GaHf4GeB2 [P-6m2] by PBEsol -> lowest ω_opt(Γ) (< 0 if imaginary) 52.17 cm⁻¹